TaC [P63mc], neutral Ta vacancy (site 1 of 3), 36-atom cell by GGA-PBEsol -> density of states N(E) averaged over approximately EF ± 0.4 eV 0.384 states/eV per atom